DFT results

With transition-state theory on HSE06-D3(BJ)//r2SCAN+rVV10 with a CCSD(T) cluster correction, we obtain for the reaction GeH4(g) → GeH3* + H* (dissociative adsorption) at the two atoms of the upper terrace's last dimer (bare Si and bare Si) on otherwise H-passivated Si(001)-2×1 surface with rebonded SB steps (surface cell area 4.73 nm²) (remark: r2SCAN+rVV10 missed its lab check on barriers) a log10 of the rate of crossing the barrier in s⁻¹ (from the gas at 1 Torr, per free site, 400 °C) of 0.3, a log10 of the rate of crossing the barrier in s⁻¹ (from the gas at 1 Torr, per free site, 600 °C) of 0.9, a log10 of the rate of crossing the barrier in s⁻¹ (from the gas at 1 Torr, per free site, 800 °C) of 1.3 and a log10 of the rate of crossing the barrier in s⁻¹ (from the gas at 1 Torr, per free site, 1000 °C) of 1.6.

Calculations on the etch step (*O)3Si(OH) + COF2(g) → (*O)3SiF + COF(OH)(g) (COF2 replacing OH) on α-cristobalite SiO2(101) with 4.9 single silanols per nm² (1.63 nm² cell) with transition-state theory on r2SCAN+rVV10 (remark: this method missed its lab check on barriers) yield a log10 of the rate of crossing the barrier in s⁻¹ (from the gas at 1 Torr, per free site, 25 °C) of -12.1, a log10 of the rate of crossing the barrier in s⁻¹ (from the gas at 1 Torr, per free site, 250 °C) of -7.0, a log10 of the rate of crossing the barrier in s⁻¹ (from the gas at 1 Torr, per free site, 600 °C) of -4.1, a log10 of the rate constant of crossing the barrier in s⁻¹ (from the adsorbed state, 25 °C) of -7.8, a log10 of the rate constant of crossing the barrier in s⁻¹ (from the adsorbed state, 250 °C) of 0.1 and a log10 of the rate constant of crossing the barrier in s⁻¹ (from the adsorbed state, 600 °C) of 4.3.